Calculated properties

niobium nitride(11-21) surface [P-62m, hexagonal] by GGA-PBEsol => surface energy 2.8 J/m2
CdCs2I6Sr(10-10) surface [P-3m1, trigonal] by r2SCAN+rVV10 => surface energy 0.1 J/m2
BFe6Ga2(010) surface [Pnnm, orthorhombic] by r²SCAN => surface energy 1.6 J/m2
Ba2Bi [I4/mmm], (101) surface by r2SCAN+rVV10 => surface energy 0.5 J/m2
As2Ba3Mn2Te2(001) surface [I4/mmm, tetragonal] by r2SCAN+rVV10 => surface energy 0.7 J/m2
lithium oxide(102) surface [Fddd, orthorhombic] by r²SCAN (remark: perhaps lowered by a distortion) => surface energy 0.2 J/m2
LaN2Ti(102) surface [P4/nmm, tetragonal] by r²SCAN => surface energy 1.2 J/m2
potassium thioarsenate(011) surface [Pnma, orthorhombic] by r²SCAN => surface energy 0.2 J/m2
Na3Sr5Nb4V4O24 [C2], (010) surface by r²SCAN => surface energy 1.2 J/m2
ordered Ta0.25Nb0.75BeB(015) surface [Pmm2, orthorhombic] by r²SCAN => surface energy 3.7 J/m2
Mo2N3(0001) surface [P63/mmc, hexagonal] by r²SCAN => surface energy 0.1 J/m2
Li3In3Sn5 [P-42m], (221) surface by r2SCAN+rVV10 => surface energy 0.7 J/m2
Sc3RhO6 [R-3], (21-31) surface by r2SCAN+rVV10 (remark: may be polar) => surface energy 1.8 J/m2
Ba6Ir5Ni5O30Rb4(10-11) surface [R-3m, rhombohedral] by r²SCAN => surface energy 0.7 J/m2
Li2Mg3Mo6N12V(11-20) surface [P-31m, trigonal] by r²SCAN => surface energy 2.5 J/m2
Nb3VBe4B4 [P-6m2], (20-21) surface by r²SCAN => surface energy 3.2 J/m2
BaSb2Te4(011) surface [P21/c, monoclinic] by r²SCAN => surface energy 0.3 J/m2
Ca4P2Te(100) surface [I-42d, tetragonal] by r²SCAN (remark: may be polar) => surface energy 0.9 J/m2
B2Mn2Y(001) surface [I4/mmm, tetragonal] by r²SCAN => surface energy 2.3 J/m2
strontium fluoride(100) surface [P4/nmm, tetragonal] by r²SCAN => surface energy 0.5 J/m2; vs experiment: SrF2 (fluorite, Fm-3m): surface energy = 0.42 J/m² (controlled cleavage)
YPaIr [Pnma], (201) surface by r²SCAN => surface energy 1.5 J/m2
MoSi(111) surface [P213, cubic] by r²SCAN => surface energy 2.3 J/m2
Li4Pm2TlAl [R-3m], (01-15) surface by r²SCAN => surface energy 1.0 J/m2
Al2MgN4Si(010) surface [Pc, monoclinic] by r²SCAN => surface energy 1.9 J/m2